First-principles data

Q: What does DD-r2SCAN give for the (P_In–Sn_In) defect complex in zinc-blende indium monophosphide (F4̄3m) (lowest-energy configuration for each charge state)?
A: The Ω_rel for q = +1 with EF at the valence-band maximum is -9.7 Å3, the relaxation volume at charge +1, Fermi level at the bottom of the conduction band is 4.3 Å3, the lowest (most negative or least positive) strain derivative of the formation energy among defect orientations, (001) biaxial tension, charge state +1, Fermi level at the valence band maximum is 28 meV/%, the largest (most positive) strain derivative of the formation energy among defect orientations, (001) biaxial tension, charge state +1, Fermi level at the valence band maximum is 45 meV/%, the dE_f/dε for uniaxial stress ∥ [110] (ε > 0 in tension, q = +1, EF = E_VBM, min. over orientations) is -23 meV/% and the strain coefficient of the formation energy (tension positive) for uniaxial loading along [110] with free lateral relaxation, most positive over orientations, charge +1, Fermi level at EV is 53 meV/%.

Task: estimate the transition-state theory on r2SCAN+rVV10 result for the reaction W-O + NH3 → W-NH2 + H-O of one molecule with one W-O bond in vitreous WO₃ (1.69 Å W–O, a typical choice, attacked W with 6 O around it, leaving O with 1 W around it) (remark: not checked against measurements; a learned potential made the glass; other bonds change too; its cells are open ones, with large voids; the search is unsure in glasses with a metal; the attacked bond doesn't fully break; no tunnelling or back reaction).
Answer: common logarithm of the rate per bond in s⁻¹ at sorption equilibrium with 1 bar of gas at 400 °C -2.8 and common logarithm of the rate per bond in s⁻¹ at sorption equilibrium with 1 bar of gas at 900 °C 1.6